Simulation summary

We ran r2SCAN on the (110) surface of Pd3AuZn4 [P4/mmm] (8.2 Å film) and found that its computed band gap is 0.00 eV.
We ran HISS on the (110) CuRuNb surface [I4mm, no. 107] (11.4 Å thick) and found that its computed band gap is 0.00 eV.
When the (001) SnInZr surface [Cmcm, no. 63] (6.2 Å thick) is calculated with HSE06, the computed band gap is 0.00 eV.
When the (001) BiIrSe surface [P213, no. 198] (9.4 Å thick) is calculated with HSE06, the computed band gap is 0.46 eV.
When RuNb3 [Cmcm, no. 63] is calculated with HSE06, the computed band gap is 0.00 eV.
We ran HSE12s on the (110) Sn4Au2Ni surface [C2/m, no. 12] (7.7 Å thick) and found that its computed band gap is 0.00 eV.
When the (11-20) AlInAsSb surface [P3m1, no. 156] (10.8 Å thick) is calculated with LDA, the computed band gap is 0.85 eV.
We ran HSE06 on Pd10AgAu [P4/mmm] and found that its computed band gap is 0.00 eV.